First-principles data

ScGe<sub>2</sub>SbS<sub>5</sub> in P3m1 by rev-vdW-DF2 -> cell volume per atom 21 Å^3/atom